Crystal; Space group; System; Method; Calculated smallest direct gap [eV]
Sc₃AlO₆; R3; lattice parameters set to Ga₃AlO₆ values; DFT (PBEsol); 4.742